single Rh atom on freestanding 1H-MoTe₂ monolayer with an Te divacancy formed by removing the top and bottom Te atoms of one column was studied in HSE06+rVV10 on r²SCAN+rVV10 geometries (remark: not checked against measurements; leaving the opening costs more), where its barrier to pass through the sheet from its deepest site equals 0.58 eV.
Within r²SCAN+rVV10, one Hf atom on defect-free freestanding single-layer 1H-MoTe₂ (remark: not checked against measurements; the top is a crossing of two electronic states; assumes that the spin changes freely) is found to have a barrier to pass through the sheet from its deepest site of 4.13 eV.
one Ru atom on an ideal, vacancy-free GaS ML membrane (freestanding) was studied in r²SCAN+rVV10 (remark: not checked against measurements; the highest hop lies on one face, not in the crossing), where its barrier to pass through the sheet from its deepest site equals 3.44 eV.
Within r²SCAN+rVV10, one Ta atom on free-standing pristine monolayer 1H-MoTe2 (remark: not checked against measurements; the top is a crossing of two electronic states; assumes that the spin changes freely) is found to have a barrier to pass through the sheet from its deepest site of 4.40 eV.
Within r²SCAN+rVV10, single Re atom on freestanding pristine monolayer 1T-SnS₂ (remark: not checked against measurements) is found to have a barrier to pass through the sheet from its deepest site of 4.06 eV.
lone ruthenium adatom on suspended monolayer 1H-WS₂ with a tungsten monovacancy was studied in r²SCAN+rVV10 (remark: not checked against measurements; leaving the opening costs more), where its barrier to pass through the sheet from its deepest site equals 5.13 eV.
Rh/1H-NbS₂ monolayer with one upper-face S monovacancy (one Rh atom, no substrate) was studied in rev-vdW-DF2 (remark: not checked against measurements), where its barrier to pass through the sheet from its deepest site equals 1.64 eV.
Within r²SCAN+rVV10, one Sc atom on free-standing graphene with a four-atom hole (one C and its three neighbours) (remark: not checked against measurements; leaving the opening costs more) is found to have a barrier to pass through the sheet from its deepest site of 1.15 eV.
Within HSE06+rVV10 on r²SCAN+rVV10 geometries, Ta adatom on free-standing 1L 1H-MoS₂ with one top-face S atom exchanged for O (remark: not checked against measurements; a lower state that displaces an atom of the sheet isn't counted) is found to have a barrier to pass through the sheet from its deepest site of 2.99 eV.
Within RPBE on r²SCAN+rVV10 geometries, Nb adatom on free-standing 1H-MoS₂ monolayer with a MoS_3 vacancy cut from the upper face, one Mo removed with three of its S neighbours (remark: not checked against measurements; leaving the opening costs more) is found to have a barrier to pass through the sheet from its deepest site of 1.92 eV.
one Pt atom on an ideal, vacancy-free GaS ML membrane (freestanding) was studied in RPBE on r²SCAN+rVV10 geometries (remark: not checked against measurements), where its barrier to pass through the sheet from its deepest site equals 2.60 eV.
Within rev-vdW-DF2 on r²SCAN+rVV10 geometries, lone indium adatom on suspended monolayer 1H-MoTe₂ with a molybdenum monovacancy (remark: not checked against measurements; assumes that the spin changes freely; leaving the opening costs more) is found to have a barrier to pass through the sheet from its deepest site of 1.34 eV.
Within HSE06+rVV10 on r²SCAN+rVV10 geometries, one Ti atom on free-standing pristine monolayer 1H-WSe2 (remark: not checked against measurements; the highest hop lies on one face, not in the crossing; assumes that the spin changes freely; a lower state that displaces an atom of the sheet isn't counted) is found to have a barrier to pass through the sheet from its deepest site of 1.23 eV.
Within RPBE on r²SCAN+rVV10 geometries, V single atom on freestanding 1H-MoS₂ (monolayer) with a 21.8° tilt grain boundary of 5-7 dislocation cores and S-S bonds (remark: not checked against measurements; leaving the opening costs more) is found to have a barrier to pass through the sheet from its deepest site of 2.05 eV.
Mo adatom on free-standing 1L 1H-MoSe₂ with one top-face Se atom exchanged for O was studied in RPBE on r²SCAN+rVV10 geometries (remark: not checked against measurements; assumes that the spin changes freely), where its barrier to pass through the sheet from its deepest site equals 1.84 eV.
Mo adatom on freestanding pristine 1H-MoS₂ monolayer, biaxially stretched by 6% was studied in r²SCAN+rVV10 (remark: not checked against measurements; may not be converged; assumes that the spin changes freely), where its barrier to pass through the sheet from its deepest site equals 2.06 eV.
one W atom on free-standing monolayer 1H-MoS2 with a 21.8° tilt boundary of pentagons and heptagons, with Mo-Mo bonds was studied in RPBE on r²SCAN+rVV10 geometries (remark: not checked against measurements; leaving the opening costs more), where its barrier to pass through the sheet from its deepest site equals 0.51 eV.
Au single atom on pristine 2D hexagonal bilayer SiO₂, free-standing was studied in r²SCAN+rVV10 (remark: not checked against measurements), where its barrier to pass through the sheet from its deepest site equals 0.91 eV.
Within RPBE on r²SCAN+rVV10 geometries, lone rhodium adatom on suspended monolayer 1H-MoS₂ with a molybdenum monovacancy (remark: not checked against measurements; assumes that the spin changes freely; leaving the opening costs more) is found to have a barrier to pass through the sheet from its deepest site of 3.33 eV.
Mo adatom on free-standing 1H-WSe₂ monolayer with a WSe_3 vacancy cut from the upper face, one W removed with three of its Se neighbours was studied in HSE06+rVV10 on r²SCAN+rVV10 geometries (remark: not checked against measurements; leaving the opening costs more), where its barrier to pass through the sheet from its deepest site equals 1.33 eV.
Within rev-vdW-DF2 on r²SCAN+rVV10 geometries, one Hf atom on free-standing graphene with a divacancy whose 4 rim atoms are alternately substituted by N and O (remark: not checked against measurements; leaving the opening costs more) is found to have a barrier to pass through the sheet from its deepest site of 2.90 eV.
one N atom on free-standing pristine hexagonal bilayer SiO2 was studied in RPBE-D3(0) on r²SCAN+rVV10 geometries (remark: r2SCAN+rVV10 missed the one such barrier measured; the atom probably desorbs more easily than it passes; a lower state that displaces an atom of the sheet isn't counted; partly strain, at r2SCAN+rVV10's lattice constant), where its barrier to pass through the sheet from its deepest site equals 0.49 eV.
Within RPBE on r²SCAN+rVV10 geometries, one Ru atom on free-standing monolayer 1H-MoSe2 with O in place of one Se of the upper face (remark: not checked against measurements; assumes that the spin changes freely) is found to have a barrier to pass through the sheet from its deepest site of 1.39 eV.
Within HSE06+rVV10 on r²SCAN+rVV10 geometries, one Al atom on defect-free freestanding single-layer 1H-MoTe₂ (remark: not checked against measurements) is found to have a barrier to pass through the sheet from its deepest site of 2.46 eV.